Computed values

Task: estimate the r2SCAN+rVV10 + harmonic transition-state theory on rescaled r2SCAN geometries and vibrations result for Cl diffusing interstitially in molybdenum mononitride (space group Pnma) (parallel to [010], the direction of highest diffusivity, at equilibrium Cl replaces one N and pushes it off its site) (remark: not checked against measurements; the small cell strains the interstitial, raising its energy; the small cell strains the saddle, raising its energy; an unconverged hop may be higher; a lower path may have been missed; most of the impurity would be trapped at vacancies, so a measured diffusivity would be lower).
Answer: common logarithm of the diffusion constant in m² s⁻¹ at 100 °C -74.7, common logarithm of the diffusion constant in m² s⁻¹ at 400 °C -44.5, common logarithm of the diffusion constant in m² s⁻¹ at 800 °C -30.5, diffusion activation energy Q (from the slope of the Arrhenius plot at 400 °C) 5.02 eV and base-10 logarithm of the Arrhenius prefactor for diffusion in m²/s at 400 °C -6.9

Q: What does LDA give for anatase TiO2 with 1 W for Ti and 2 N for O in 16 formula units (lowest arrangement found, stress-free, space group Pm) (remark: not checked against measurements)?
A: The computed band gap is 1.7 eV.

Q: What does DD-RSH-CAM give for a Mn-for-Zr substitution in PZT 50/50 (space group R3m)?
A: The shortest Mn–O bond length, q = +3 is 1.79 Å, the Δr(Mn) from the lattice site, q = +3 is 0.34 Å, the shortest Mn–O bond length, q = 0 is 1.82 Å, the Δr(Mn) from the lattice site, q = 0 is 0.23 Å, the shortest Mn–O bond length, q = -1 is 1.89 Å and the Δr(Mn) from the lattice site, q = -1 is 0.21 Å.

Task: estimate the rev-vdW-DF2 result for H* on Al/Sc-terminated Al3Sc(111) bearing 10.3 H* per nm² (slab cell with a surface area of 2.03 nm²) (remark: this method missed its lab check on clean surfaces).
Answer: formation energy w.r.t. H2 gas -0.07 eV

Task: estimate the PBEsol on HSE06 geometries result for an O vacancy with added S (charge +4; 5.3 Å into the amorphous Al2O3 from the interface; nearest its centre are S at 0.0 Å, O at 1.6 Å and O at 1.6 Å) in a stack of amorphous InGaZnO4 with an amorphous Al2O3 overlayer (remark: atoms' shifts narrowly missed their lab check; one small model of the interface; includes a wider rearrangement of the stack; atoms move off their sites).
Answer: defect-induced ΔEB(O 1s) (initial state, one atom 2.7 Å from the defect center, highest of 3 distinct values there) 1.71 eV, change in initial-state Al 2p binding energy caused by the defect at one atom 2.8 Å from its centre 1.89 eV, change in initial-state O 1s binding energy caused by the defect at one atom 2.9 Å from its centre 1.28 eV, defect-induced initial-state O 1s binding-energy shift for one atom 3.0 Å from the defect center (lower-valued of 2 site types at that distance) 1.19 eV, defect-induced ΔEB(O 1s) (initial state, one atom 3.0 Å from the defect center, higher of 2 distinct values there) 1.50 eV and change in initial-state Al 2p binding energy caused by the defect at one atom 3.0 Å from its centre 1.49 eV

Q: What does PW6B95-D3(BJ)//ωB97X-D3(BJ) give for SnCl2 + Al(C2H5)3 → Sn(C2H5)Cl + Al(C2H5)2Cl (gas-phase ligand exchange) (remark: not checked against measurements)?
A: The heat of reaction ΔH at 298 K is -18.4 kJ/mol.

Q: What does optB88-vdW//rev-vdW-DF2 give for CH3C(CH2)CH3 adsorbed on Al-terminated NiAl(100) (remark: the same calculation in rev-vdW-DF2 missed its lab check)?
A: The energy of adsorption (negative = exothermic) is -1.67 eV and the ΔE_form (ref. CH4(g) and H2(g)) is 1.60 eV.

Q: What does PBE0-D3(BJ)//ωB97X-D3(BJ) give for the gas-phase ligand exchange MoO2I2 + TiCl4 → MoO2ClI + TiCl3I (remark: not checked against measurements)?
A: The enthalpy of the singlet transition state for step 1 of 2 relative to the separated reactants at 298 K is 12.9 kJ/mol.

Q: What does HSE06+rVV10 on r2SCAN+rVV10 geometries give for lone niobium adatom on suspended monolayer 1H-WSe2 with one W and three of its coordinating Se atoms missing, cut from the upper surface (remark: the same calculation in r2SCAN+rVV10 missed its lab check)?
A: The E_bind at the most favourable binding site, free-atom reference, positive when bound is 8.42 eV and the energy at the most stable site relative to an adatom on the pristine sheet is -6.66 eV.

Q: What does GGA-PBEsol give for randomly distributed Al vacancies in trititanium aluminide (space group P63/mmc) (concentration 25% on the aluminum sublattice, 6.2 per 100 sites overall) (remark: the lattice partly rebuilt itself on relaxing; a cell changed shape, which a film might not allow; not fully relaxed)?
A: The typical nearest-neighbour Al–Al separation is 3.93 Å, the typical nearest-neighbor distance from Al to Ti is 2.76 Å and the typical nearest-neighbour Ti–Ti separation is 2.75 Å.

Task: estimate the LDA result for a parallel bilayer of GaSe-type AlSe on PtSe2 in AbC CaaC stacking (site letters run upward, cations lowercase and anions uppercase, layers constrained to equal in-plane lattice constants) (remark: not checked against measurements).
Answer: energy relative to AbC AbbA stacking 65.86 meV per unit cell, interlayer gap Δz between the interfacial atomic planes 3.735 Å and out-of-plane potential difference (top minus bottom, in vacuum) 112.4 mV

Task: estimate the G0W0@ωB97X-D3(BJ)//ωB97X-D3(BJ) result for gaseous SiEt (name: ethylsilicon) (remark: not checked against measurements).
Answer: binding energy of the occupied level numbered 1 from the HOMO, degenerate sets counted once 7.2 eV, binding energy of the occupied level numbered 2 from the HOMO, degenerate sets counted once 9.3 eV, binding energy of the occupied level numbered 3 from the HOMO, degenerate sets counted once 9.7 eV, binding energy of the occupied level numbered 4 from the HOMO, degenerate sets counted once 12.9 eV, binding energy of the occupied level numbered 5 from the HOMO, degenerate sets counted once 13.2 eV and binding energy of the occupied level numbered 6 from the HOMO, degenerate sets counted once 13.7 eV

Task: estimate the HSE result for near-interfacial F_i defect in an a-HfO2/a-InGaZn4O7 stack (1.9 Å into the amorphous InGaZn4O7 from interface 1, bonded to 2 Zn at charge -1, Fermi level at the VBM of amorphous InGaZn4O7, against F2 molecules) (remark: one site in one model; includes a wider rearrangement of the stack; the defect moves or rebonds away from this site; not checked against measurements).
Answer: E_f (q = -1) 0.03 eV

Q: What does r2SCAN-D4//ωB97X-D3(BJ) give for the gas-phase dissociative electron attachment e⁻ + PdF(hfac) → PdF + hfac⁻ (hfac: hexafluoroacetylacetonato) (remark: not checked against measurements)?
A: The thermochemical threshold Eth(0 K) is -0.74 eV.

Q: What does r2SCAN+rVV10 give for wurtzite GaN with Cr on 4.17% of the cation sites (stress-free, one quasi-random Ga46Cr2N48 cell, single domain) (remark: this method missed its lab check; the gap is narrow, which makes responses unsure; uncertain, as one strain is very soft)?
A: The piezoelectric coefficient d33 is 3.1 pm/V, the piezoelectric coefficient d31 is -1.5 pm/V and the piezoelectric coefficient d15 is -2.7 pm/V.

Q: What does harmonic transition-state theory on r2SCAN+rVV10//rev-vdW-DF2 give for hydrogen transfer to the surface (CH2N* → HCN* + H*) on Si-terminated Mo3Si(110) with an initial Si adatom density of 17.7 nm⁻² (slab cell with a surface area of 1.35 nm²) (remark: the same calculation in rev-vdW-DF2 missed its lab check on clean surfaces' barriers; the surface itself rearranges; the layer rearranges into a higher form than its reference, and a lower one may exist; the search may have missed a lower arrangement of the layer)?
A: The log10(kf/s⁻¹) at 200 °C is -0.1, the log10(kf/s⁻¹) at 300 °C is 2.3 and the log10(kf/s⁻¹) at 400 °C is 4.0.

Task: estimate the r2SCAN on r2SCAN+rVV10 geometries result for an N atom (bonded to 2 C) of intact adsorbed 1,2,4-triazole on bare Co(0001) surface (coverage 1.19 × 10¹⁴ cm⁻²) (remark: a charge-transfer final state, so the main line may lie higher).
Answer: Bader charge on N in the core-hole state, including the charge of the hole -1.17 e and adsorbate Bader electron gain in the core-hole state (overstates charge transfer) 0.70

Q: What does r2SCAN+rVV10 give for the reaction N-H* + Nb(OEt)5 → N-Nb(OEt)4* + EtOH (first ligand exchange) on β-Si3N4(0001) with 6.0 NH2 and 6.0 NH per nm² (1.50 nm² cell) (remark: charges from the smooth valence density)?
A: The QTAIM charge on the reacting N atom at the transition state is -1.76 e, the QTAIM charge on the reacting H atom at the transition state is 0.57 e, the QTAIM charge on the reacting Nb atom at the transition state is 2.80 e and the QTAIM charge on the reacting O atom at the transition state is -1.21 e.

Q: What does r2SCAN+rVV10 with HSE06 band edges + a hydrogenic model with r2SCAN's band mass give for H on S's site in galena (PbS) (space group Fm-3m) (remark: spin-orbit coupling matters here, and is left out; this method missed its lab check)?
A: The E(+1/0) - E_VBM is 0.80 eV and the E_CBM - E(+1/0) is 0.00 eV.

Q: What does HSE06-D3(BJ)//r2SCAN+rVV10 give for the etch reaction SnF4(s) + 2 CF3COOH(g) → SnF2(CF3COO)2(g) + 2 HF(g) of SnF4 bulk phase (space group I4/mmm) (remark: only r2SCAN+rVV10 has a lab check's verdict)?
A: The ΔE_overall per atom removed is 1.53 eV.

Q: What does r²SCAN give for a vacancy on the As sublattice next to a Si-for-Ga substitution in zinc blende gallium arsenide (charge 0, Cs symmetry, local vibrational mode: the 2nd highest of 3)?
A: The ω_harm is 309 cm⁻¹, the harmonic vibrational frequency (64-site supercell, single k-point) is 322 cm⁻¹ and the harmonic LVM frequency ω with ³⁰Si instead of ²⁸Si as the defect Si atom is 303 cm⁻¹.

Q: What does HSE06 ΔSCF on r2SCAN geometries give for a Sn-for-Ga substitution next to a Mg-for-Ga substitution in beta-gallium oxide (space group C2/m) (charge 0, on the Ga site with 6 O at 1.94 to 2.07 Å, atom: O with 1 Ga at 1.82 Å, 1 Sn at 1.99 Å and 1 Mg at 2.04 Å, 2.0 Å from the defect) (remark: such values missed their lab check)?
A: The ΔEB(O 1s) relative to the same site in the perfect lattice is -0.07 eV and the O 1s core-level shift with respect to the site-averaged pristine bulk value is -0.30 eV.

Q: What does r2SCAN + a Boltzmann size-effect model give for GaPtSc (space group Pnma) (single-crystalline, (101) top surface, in-plane current with I ⟂ [010], specularity parameter p = 0 at all surfaces) (remark: not checked against measurements; its bulk resistivity comes from a calculation that missed its lab check)?
A: The line resistivity at 295 K (5 nm CD, aspect ratio 1) is 74.7 μΩ·cm, the line resistivity at 295 K (10 nm CD, aspect ratio 1) is 53.3 μΩ·cm and the line resistivity at 295 K (20 nm CD, aspect ratio 1) is 42.8 μΩ·cm.

Q: What does HSE give for Ca/W co-substituted Pca2₁ ZrO2 (Ca on 3.12% of cation sites, W on 3.12% of cation sites) (stress-free, Zr30CaWO64 SQS supercell, one configuration) (remark: not checked against measurements)?
A: The bulk modulus (Voigt–Reuss–Hill average) is 184 GPa and the polycrystalline shear modulus in the Hill approximation is 101 GPa.